First-principles data

Calculations on polar orthorhombic (Pca21) Hf0.25Zr0.75O2 with Ti on 6.25% of the cation sites (stress-free, one quasi-random Zr23Hf7Ti2O64 cell, uniform polarization reversal with the polar and spacer layers swapping roles) with DFT-r2SCAN (remark: the same calculation in r2SCAN+rVV10 missed its lab check; another path to the same state is lower; real films switch at far lower fields) yield an intrinsic coercive field from the path's steepest slope (forward) of 9.9 MV/cm and an intrinsic coercive field from the path's steepest slope (backward) of 10.2 MV/cm.
With DFT-PBEsol, we obtain for Y/W co-substituted Pca2₁ Hf0.5Zr0.5O2 (Y on 12.5% of cation sites, W on 6.25% of cation sites) (zero stress, single Hf13Zr13Y4W2O64 SQS, homogeneous polarization switching via Pbcm, O ions crossing the cation planes) (remark: the same calculation in r2SCAN+rVV10 missed its lab check; real films switch at far lower fields) an intrinsic coercive field from the path's steepest slope (forward) of 20.3 MV/cm and an intrinsic coercive field from the path's steepest slope (backward) of 20.2 MV/cm.
Calculations on La–Sc co-doped polar o-phase ZrO2 (Pca2_1) with La on 3.12% and Sc on 3.12% of cation sites, compensated by vacancies on 1.56% of O sites (zero stress, single Zr30LaScO63 SQS, homogeneous polarization switching via Pbcm, O ions crossing the cation planes) with DFT (LDA) (remark: the same calculation in r2SCAN+rVV10 missed its lab check; real films switch at far lower fields) yield an intrinsic coercive field from the path's steepest slope (forward) of 14.8 MV/cm and an intrinsic coercive field from the path's steepest slope (backward) of 15.1 MV/cm.
With DFT-PBEsol, we obtain for polar orthorhombic (Pca21) HfO2 with Y on 12.5% of the cation sites and compensating vacancies on 3.12% of the O sites, with the dopants clustered on neighbouring sites (stress-free, Hf28Y4O62 cell, uniform polarization reversal with the polar and spacer layers swapping roles) (remark: the same calculation in r2SCAN+rVV10 missed its lab check; real films switch at far lower fields) an intrinsic coercive field from the path's steepest slope (forward) of 9.9 MV/cm and an intrinsic coercive field from the path's steepest slope (backward) of 3.6 MV/cm.